Calculated properties

Crystal  Symmetry  System  Method  Remark  Result  lab value
BaGa2As2  P2/m, no. 10  -  DFT-HSE06  -  theoretical energy gap 0.51 eV  -
Zn3TeS2  Cc, no. 9  -  r2SCAN+rVV10  -  minimum eigenvalue of the hole effective-mass tensor 0.27 m0; hole effective mass in the heaviest direction 2.30 m0; abs(E_v↑ − E_v↓) 0.00 eV; energy separation between the highest and second-highest valence bands at the VBM k-point 0.15 eV  -
ZrGa2-type TiAl2  -  -  DFT-r2SCAN  -  r.m.s. velocity on the Fermi surface 4.55 10⁵ m/s; ω_p (E ∥ a) 3.47 eV; intraband plasma frequency for b-axis polarisation 4.07 eV; c-axis plasma frequency 3.00 eV  -
Ga2V3O8  Cmce  -  DFT-r2SCAN  -  largest atom-resolved magnetic moment 1.23 μ_B; net magnetization 0.00 T; min(E_non-FM) − E_FM -30 meV per magnetic atom  -
NdZr15O32  P1, no. 1  -  PBE0  4f moments left out; the magnetic order is undecided  magnetization M 0.02 μ_B/atom  -
MgHgF4  P21/c, no. 14  (11-1) slab  r2SCAN+rVV10  -  electron affinity (semilocal DFT) 5.63 eV; ionization energy (IE) calculated with a semilocal XC functional 8.52 eV  -
Y3Cu2  Cmmm, no. 65  -  DFT-r2SCAN  -  ΔE_f -0.16 eV/atom  -
PtAsP  P213, no. 198  -  derived from a search for surface states (r2SCAN)  -  surface-to-bulk band gap ratio (semilocal DFT) 16 %  -
Ca3GaN3  P63/m  -  an optimally tuned hybrid (PBE-based)  -  optimally tuned short-range exact-exchange fraction 16.2 %; quadratic spread of the Wannier function used to tune the functional 1.89 Å²  -
Ag24VSb7S32  Cm, no. 8  (11-1) slab  DFT-r2SCAN  -  surface energy per unit area 0.29 J/m^2  -
IrZn7Ge8As12P4  P1  -  HSEsol  -  ΔE_f -0.18 eV/atom  -
AgInS2  P-4m2  -  r2SCAN+rVV10  -  bulk elastic modulus 63 GPa  AgInS2 (chalcopyrite, I-42d): bulk modulus 54.1 GPa